Task: estimate the r2SCAN meta-GGA result for tetragonal Ce₃Ni₂Ge₂N₃ in I4/mmm.
Answer: net magnetic moment μ 0.0 Bohr magnetons per atom

Task: estimate the r2SCAN+rVV10 result for trigonal RhTeBr in P3m1.
Answer: D_calc 6.83 g cm⁻³, decomposition energy (negative if stable) -33 meV atom⁻¹ and energy of cohesion 3.80 eV/atom

Q: What does HSE06 hybrid DFT give for tetragonal ordered LiI₀.₅Cl₀.₅ in P4̄m2?
A: The calculated smallest direct gap is 5.15 eV.

Q: What does r2SCAN+U give for Ba2CoSbO6 in C2/m?
A: The maximum local magnetic moment is 2.99 μ_B, the magnetization is 0.00 T and the magnetic energy difference ΔE = E_other − EFM (lowest-energy other order) is -23 meV per magnetic atom.

Task: estimate the HSE06 hybrid DFT result for hexagonal BaAgAs in P6₃/mmc.
Answer: calculated bandgap 0.6 eV

Task: estimate the r2SCAN meta-GGA result for tetragonal Os₄Pd₂P₃ in I4/mmm.
Answer: average volume per atom 15 Å³/atom

Q: What does r2SCAN+rVV10 give for hexagonal RbTaSe₃ in P6₃mc?
A: The average volume per atom is 29 Å³/atom.

Q: What does r2SCAN+U+rVV10 give for orthorhombic ZnMnCl₄ in Cmcm?
A: The net magnetic moment μ is 0.0 Bohr magnetons per atom.